Computed values

## β-Si3N4(0001) with NH2 and NH coverages of 6.0 and 6.0 nm⁻², band of the symmetric N-H stretch of weakly hydrogen-bonded NH2 bonded to Si (one mode per cell) at the reacting site after the step N-H* + SiH3(NiPr2) → N-SiH3* + HNiPr2, 1.5 nm² supercell
r²SCAN+rVV10 results
remark: such values missed their lab check in r2SCAN+rVV10; the product may have lower forms
vibrational frequency in the harmonic approximation: 3500 1/cm
harmonic wavenumber after deuteration (H → D): 2530 1/cm

## Al3Sc (Pm-3m), free-standing 0.55 nm diameter [110] nanowire, 8 atoms per repeat, as Al6Sc2
DFT (r2SCAN) results
average change in bond distances from the unrelaxed bulk cut to the optimized geometry: -0.4 %
greatest width of the nanowire between atomic centres: 3.9 Å

## W(O)H⁻ + O dissociation channel of isolated WO2H⁻
ωB97M-V//ωB97X-D3(BJ) results
remark: not checked against measurements; a ground state's spin is unsure; spin-contaminated
fragmentation energy at 0 K: 7.94 eV

## ferroelectric orthorhombic hafnium(IV) oxide, Hf vacancy (V_{Hf}), charge -3, spin 1/2, about C1 symmetry, nucleus: Hf with 7 O at 2.00 to 2.27 Å, 2.12 Å from the atom with the most spin
PBEsol on HSE06 geometries results
remark: this charge is never the stable one; the electron may be partly the host's own
Voronoi spin population of the atom: -0.007 electrons

## HBr/Si0.5Ge0.5(100) with OH bonded to the dimer Si and H bonded to the dimer Ge, alternating from side to side along the row, molecular adsorption, coverage 0.82 nm⁻²
r²SCAN+rVV10 results
remark: one random arrangement of the alloy
distortion energy of the surface on adsorption: 0.04 eV
adsorbate contribution to the deformation energy: 0.04 eV
interaction energy between the distorted adsorbate and distorted surface: -0.55 eV
non-local van der Waals contribution to the adsorption energy: -0.12 eV
ΔE_ZPE on adsorption: 0.04 eV
highest-frequency harmonic mode of the adsorbate: 1931 1/cm

## wurtzite gallium mononitride (P6_3mc), F at an interstitial site (F_{i}), C3v-symmetric defect, net charge -1
DFT (r2SCAN) results
remark: further local modes may be missing
average distance between the defect F atom and 3 neighboring Ga atoms: 1.979 Å
total spin moment m_spin: 0 μB

## (110) CuCl surface, reaction Cu* + Cl* + 2 CNCH3(g) → Cu vacancy + CuCl(CNCH3)2(g) at a top Cu atom (originally bonded to 3 Cl), surface unit cell of 1.60 nm²
rev-vdW-DF2//r²SCAN+rVV10 results
remark: not checked against measurements; the whole slab distorted, so it may not be the real surface
ΔE_overall per atom removed: -0.43 eV

## amorphous indium gallium zinc oxide with an atomic ratio of In:Ga:Zn = 5:1:3, 12 O atoms (those within 4 Å of the defect) at an O vacancy (charge +2; the missing O was bonded to 3 In and 1 Zn; nearest metals In at 2.3 Å, In at 2.7 Å, Zn at 2.7 Å, In at 2.8 Å and In at 3.4 Å)
DFT (r2SCAN) results
remark: not checked against measurements; a learned potential made the glass; includes a lasting rearrangement of the glass; without the cell's charged background, about 0.2 eV higher per unit of positive charge
initial-state contribution to the mean oxygen 1s binding-energy shift from the same atoms in the absence of the defect: -0.03 eV

## an isolated pair of neutral Tc and Hg atoms, lowest electronic state found, classical scattering by the repulsive part of the potential, by centre-of-mass energy
scalar-relativistic r²SCAN results
remark: not checked against measurements
transport cross section at 100 eV: 5.47 Å²
transport cross section at 300 eV: 3.52 Å²
transport cross section at 1000 eV: 2.06 Å²
transport cross section at 3000 eV: 1.16 Å²

## ligand-exchange reaction RuOF4 + SiH3N(CH3)2 → RuO(N(CH3)2)F3 + SiH3F in the gas phase
PW6B95-D3(BJ)//ωB97X-D3(BJ) results
remark: not checked against measurements
H(TS) − H(separated reactants) at 298 K on the singlet (S = 0) surface: -99.1 kJ/mol

## cluster of 3 Ru atoms on the bare (0001) surface of α-Al2O3, lowest-energy geometry found, no chemical reaction with the support
DFT (PBEsol) results
remark: the same calculation in r2SCAN+rVV10 missed its lab check; the flat form isn't level
cluster binding energy per atom vs. separated adatoms on the surface (positive = bound): 2.06 eV
energy required to detach a single atom from the cluster onto the bare surface as an isolated adatom: 2.91 eV
E/atom above the bulk metal: 3.51 eV
E_bind per atom, free-atom reference (positive = stable): 4.26 eV

## bixbyite In2O3 (Ia-3), S on O's site, charge +3, spin 1/2, about C1 symmetry, nucleus: In with 4 O at 2.04 to 2.11 Å and 1 S at 2.51 Å, 2.51 Å from the atom with the most spin
hybrid DFT (HSE06) results
remark: this charge is never the stable one
¹¹⁵In nuclear quadrupole coupling constant: 499 MHz
EFG asymmetry (V_xx − V_yy)/V_zz: 0.24
Voronoi spin population of the atom: 0.021 electrons
PAW-sphere s spin population of the atom: -0.004 electrons
p contribution to the site's PAW-sphere spin magnetisation: 0.004 electrons
d contribution to the site's PAW-sphere spin magnetisation: 0.011 electrons

## amorphous Ga-Zn oxide (Ga:Zn = 2:1), Ga atom (neighbours O at 1.80, 1.82, 1.88 and 1.89 Å; nearest metal Ga at 2.98 Å; 4.26 Å from the defect) at an O vacancy (charge +1; the missing O was bonded to 3 Ga; nearest metals Ga at 1.6 Å, Ga at 1.9 Å, Ga at 2.2 Å, Zn at 3.4 Å and Ga at 3.5 Å)
HSE06 on r²SCAN geometries results
remark: a learned potential made the glass; this form is never the stable one in HSE06
integrated s spin density within the atom's PAW sphere: 0.001 electrons
p spin population ρ_p inside the atom's PAW sphere: 0.001 electrons
net spin of d character in the atom's projector augmented-wave sphere: 0.001 electrons

## the gas-phase ion-pair formation e⁻ + HfF(NMe2) → Hf(NMe2)⁺ + F⁻ + e⁻
B2GP-PLYP-D3(BJ)//ωB97X-D3(BJ) results
remark: not checked against measurements
0 K thermochemical limit for the reaction: 9.31 eV

## gas-phase ligand-exchange reaction Si(OCH3)4 + AlH3 → SiH(OCH3)3 + AlH2(CH3O)
ωB97X-D3(BJ) results
Si-H distance (new bond, first product): 1.48 Å
MBO of the newly formed Si–H bond in product 1: 0.97
first product's Hirshfeld charge on silicon: 0.50 e
interatomic distance R(Al-O) of the newly created bond in the second product: 1.69 Å
Mayer bond order between the newly bonded Al and O atoms in the second product: 1.17
partial atomic charge of aluminum in the second product (Hirshfeld method): 0.56 e

## aqueous conversion of [CoF2(H2O)4] (octahedral, quartet) to [CoF2(H2O)3] (trigonal bipyramidal, quartet), equation balanced using liquid H2O
r²SCAN-D4/SMD//B3LYP-D4 with no outer waters results
remark: not checked against measurements
standard ΔG at 25 °C: 3.1 kJ/mol

## 2H-aluminium nitride, As atom occupying an Al lattice site (As_{Al}), charge -3, spin 1/2, about C1 symmetry, nucleus: Al with 4 N at 1.81 to 1.90 Å, 3.22 Å from the atom with the most spin
PBEsol on HSE06 geometries results
remark: this charge is never the stable one; the isotropic part lacks core polarization
²⁷Al isotropic hyperfine coupling constant: 34.6 MHz
²⁷Al anisotropic hyperfine constant b (A∥ = a + 2b): 1.80 MHz

## gas-phase dissociation Al(iPr)⁺ → Al⁺ + iPr
ωB97M-V//ωB97X-D3(BJ) results
remark: not checked against measurements
fragmentation energy at 0 K: 1.13 eV

## Pd6P (P2_1/c)
RPBE//rev-vdW-DF2 results
remark: not checked against measurements; counts from a falsely ferromagnetic state of an element
ΔH_f(298 K) from Pd(s) and P(s, black), harmonic approximation: -0.322 eV atom⁻¹

## CO adsorbed on the N/Ti-terminated TiN(100) surface
detailed balance with unit sticking on optB88-vdW//rev-vdW-DF2 results
remark: the same calculation in rev-vdW-DF2 missed its lab check on binding energies
log10 k_des (s⁻¹) at 200 °C: 6.5
log10 k_des (s⁻¹) at 300 °C: 8.0
log10 k_des (s⁻¹) at 400 °C: 9.0

## LaPd (Cmcm)
RPBE results
remark: not checked against measurements
ρ₀λ product along a (constant mean free path approximation): 13.8 ×10⁻¹⁶ Ω m²
b-axis ρ₀λ figure of merit in the constant-mean-free-path approximation: 17.8 ×10⁻¹⁶ Ω m²
product of bulk resistivity and electron mean free path for current along c, with constant mean free path: 9.68 ×10⁻¹⁶ Ω m²
direction-averaged ρ₀λ product (constant mean free path approximation): 12.9 ×10⁻¹⁶ Ω m²

## monoclinic zirconium(IV) oxide (P2_1/c), defect pair of a N atom occupying an O lattice site and H at an interstitial site (N_{O}–H_{i}), defect charge 0, O site with CN = 3, C1 point symmetry
HSE06 at r²SCAN's lattice results
H...O separation between the hydrogen of the defect and the closest acceptor it points towards: 2.136 Å
N–H bond length at the defect: 1.024 Å

## [NbO(OH)3(H2O)2](aq) + C2H5NO2 ⇌ [NbO(C2H4NO2)(OH)2(H2O)](aq) + 2 H2O, ligand, in any protonation state: glycinate
ωB97M-V/SMD//B3LYP-D4 with no outer waters results
remark: not checked against measurements, and ωB97M-V/SMD's mean absolute error on binding constants is 8.1 log units
common logarithm of the reaction equilibrium constant at 25 °C: 7.3
standard Gibbs free energy change for the reaction at 25 °C: -41.5 kJ/mol

## dissociative electron capture by gaseous Si2HCl5 to form the SiCl3⁻ anion and neutral SiHCl2, parent molecule: pentachlorodisilane
B2GP-PLYP-D3(BJ)//ωB97X-D3(BJ) results
remark: not checked against measurements
0 K thermochemical limit for the reaction: 0.42 eV

## one Fe atom on free-standing monolayer h-BN with a four-atom hole (one N and its three neighbours) whose 6 rim atoms each carry one H
rev-vdW-DF2 on r²SCAN+rVV10 geometries results
remark: the same calculation in r2SCAN+rVV10 missed its lab check
E_b at the lowest-energy site, relative to the free atom (positive = bound): 0.43 eV
transition-state energy for penetration relative to the free atom: 0.25 eV
energy change from an adatom on the pristine sheet to the most stable site: -0.14 eV
energy at the through-sheet saddle point with respect to an adatom on the defect-free sheet: 0.54 eV

## [SbF3(H2O)2](aq), roughly square pyramidal, singlet
ωB97M-V/SMD//B3LYP-D4 with no outer waters results
minimum antimony–fluorine Wiberg bond index: 0.52
largest Sb–F Wiberg bond order: 0.55
minimum Sb–water Wiberg bond order: 0.16
maximum antimony–water bond order (Wiberg): 0.17

## platinum cluster containing 5 atoms, supported on titanium(0001), lowest-energy geometry found, no chemical reaction with the support
DFT (PBEsol) results
remark: the same calculation in r2SCAN+rVV10 missed its lab check; includes a change of the slab's own moment; the program warned about an electronic state; the slab's magnetism may be an artefact
cluster binding energy per atom vs. separated adatoms on the surface (positive = bound): -0.05 eV

## dissociative electron capture by AsH(OH) in the gas phase giving AsH + OH⁻
CCSD(T)//ωB97X-D3(BJ) results
remark: not checked against measurements
0 K thermochemical limit for the reaction: 1.45 eV

## MoBr_ads → Mo_ads + Br_ads on tetragonal-phase MoSi2(112), Si-terminated
r²SCAN+rVV10//rev-vdW-DF2 results
remark: the same calculation in rev-vdW-DF2 missed its lab check
E_TS − E_IS, with the adsorbed reactant as initial state: 1.00 eV

## amorphous indium gallium zinc oxide with an atomic ratio of In:Ga:Zn = 2:2:1, O atom (bonded to 1 In and 2 Ga; 1.61 Å from the defect) at interstitial H (charge +1; as a hydroxyl; nearest metals Ga at 2.3 Å, Ga at 2.5 Å, Ga at 2.6 Å, In at 2.7 Å and In at 3.5 Å)
DFT (r2SCAN) results
remark: such values missed their lab check; a learned potential made the glass; includes a lasting rearrangement of the glass; the sign means little, as η is near 1
nuclear quadrupole coupling constant C_Q of ¹⁷O: 3.11 MHz
electric-field-gradient (EFG) asymmetry η: 0.91

## the gas-phase dissociation (SiMe2OMe)2O → CH3OSi(CH3)OSi(CH3)2OCH3 + CH3, parent molecule: 1,3-dimethoxytetramethyldisiloxane
PBE0-D3(BJ)//ωB97X-D3(BJ) results
remark: not checked against measurements
dissociation energy at 0 K: 3.91 eV

## HCOOH(a) → COOH(a) + H(a) on the W(110) facet
rev-vdW-DF2 results
length of the breaking C-H bond in the transition state: 1.41 Å
absolute value of the transition-state imaginary frequency, frozen slab: 506 1/cm
net Bader charge of the adsorbate at the transition state: -1.00 e
ZPE(TS) − ZPE(reactant state): -0.15 eV